DFT results

| Crystal | Symmetry | Case | Method | Remark | Result |
|---|---|---|---|---|---|
| HfCo2NiSi5 | P3m1 | neutral N interstitial, 36-atom cell, from the pure elements | optB86b-vdW | doubtful: it includes the strain energy of another functional's geometry | ΔE_f -1.38 eV |
| tetragonal Y₂O₂BrI | P4mm | - | HSE12 | - | calculated direct band gap 5.155 eV; direction-averaged hole mass m_h (harmonic mean) 0.669 m_e |
| hexagonal Pt₂Fe | P6̄2m | - | r2SCAN+rVV10 | - | electronic DOS in a window of about ±0.2 eV centered on the Fermi energy 0.563 states/eV per atom; degree of spin polarisation around E_F -56.20 %; maximum local spin moment 3.392 μ_B |
| monoclinic GaIn₆P₆Sb | Cm | Ga_In× center (site 1 of 6), 42-atom cell | hybrid DFT (HSE06) | doubtful: the run may have ended in a false, metastable or unconverged electronic or spin state | calculated energy of the lowest unoccupied state relative to the highest occupied state 0.162 eV |
| orthorhombic Sn₄PdPtCa₂ | Amm2 | Au_Pd center, 1 in 4 | DFT (r2SCAN) | - | substitutional energy 0.77 eV |
| cubic PdTiGe | F4̄3m | Ge_Ti× center, 24-atom cell | PBEsol+DMFT | - | maximum long-time d-shell magnetic moment in the paramagnetic phase 0.102 μ_B; largest instantaneous d-shell moment m_inst 1.617 μ_B |
| hexagonal NiAgS₂(112̄0) | P6₃/mmc | 6.6 Å film | DFT (r2SCAN) | - | electronic DOS in a window of about ±0.2 eV centered on the Fermi energy 0.632 states/eV per atom |
| rhombohedral Zn₃Mg₂SSe₄ | R3m | - | PET-OMat-S (machine-learned potential) | - | cell volume per atom 24.2 Å3/atom |
| monoclinic BiCu₂O₃ | P2₁/c | - | DFT-PBEsol | - | cell volume per atom 13.3 Å3/atom |
| orthorhombic MgCaS₂(0 0 1) | Cmcm | 16.4 Å film | DFT (r2SCAN) | - | E_vac − E_CBM 1.66 eV |
| SrCaZrPbO6 | R3 | - | SevenNet-l3i5 (machine-learned potential) | - | elastic modulus C44 54.54 GPa; highest Gamma-point phonon wavenumber of the calculated cell 677.8 cm⁻¹; mixing energy relative to Ca₂ZrPbO₆ and Sr₂ZrPbO₆ in the R3 structure 9.225 meV/atom; isotropic Poisson ratio (VRH) 0.301; v_L (polycrystal) 5.683 km/s; transverse acoustic velocity v_T in polycrystalline form 3.034 km/s |
| monoclinic AlGa₃Ca₂(0 1 0) | Cm | 9.0 Å film | r2SCAN+D3(BJ) | - | electronic DOS in a window of about ±0.2 eV centered on the Fermi energy 0.497 states/eV per atom |
| tetragonal Ru₄Ba₄AsP₃ | I4mm | - | PET-OMat-S (machine-learned potential) | - | cell volume per atom 28.3 Å3/atom |
| tetragonal ZrScSi | P4/nmm | - | MACE-MPA-0 (machine-learned potential) | without LO-TO splitting | highest phonon wavenumber at q = 0 (without LO–TO splitting) 292 cm⁻¹ |
| triclinic Sb₂SnSe₅ | P1 | Se_Sb× center (site 1 of 2), 32-atom cell, from the pure elements | MACE-MPA-0+D3(BJ) (machine-learned potential) | - | ΔE_f 0.96 eV |
| Pt2NiCuAl6 | P3m1 | (11-20) surface, 8.3 Å film | hybrid DFT (HSE06) | doubtful: it includes the strain energy of another functional's geometry | surface energy 1.54 J/m^2 |